Computed values

BiBr3 (#12) ((001) biaxial strain, ε = +1%) was studied in DFT (LDA), where its calculated band gap equals 2.53 eV.

Within rev-vdW-DF2, 1T-PtS2 is found to have a calculated band gap of 0.18 eV. When it is measured, the band gap is 0.95 eV.

Within DD-RSH-CAM+SOC, Nb2Cu4TlKS8 (#6) is found to have a calculated band gap of 3.03 eV.

BaCsCO3F (#187) was studied in DD-r2SCANH, where its calculated band gap equals 8.37 eV.

ordered Rb0.5Li0.5GaS2 (#82) was studied in hybrid DFT (HSE06), where its calculated band gap equals 3.54 eV.

Mg3ZrTi2N6 (C2/m) was studied in r2SCAN+rVV10, where its calculated band gap equals 0.88 eV.

ordered Ge0.5Si0.5C (#160) was studied in hybrid DFT (HSE06), where its calculated band gap equals 2.26 eV.

Within DFT (r2SCAN), Rb2Cu2OSe (Amm2) is found to have a calculated band gap of 1.35 eV.

Within SOGGA11, HfSSe (#156) ((0001) biaxial strain, ε = -1%) is found to have a calculated band gap of 0.40 eV.

bridgmanite (MgSiO3) was studied in DFT (LDA), where its calculated band gap equals 5.95 eV. In the lab, MgSiO3 (enstatite, Pbca) shows a band gap of 8.8 eV (300 K, normal-incidence specular reflectance).

SnZr2Ag (#139) was studied in DFT (LDA), where its calculated band gap equals 0.00 eV.

C54 TiGe2 was studied in DFT (LDA), where its calculated band gap equals 0.00 eV. In the lab, it shows a band gap of 0 eV (metallic, no gap).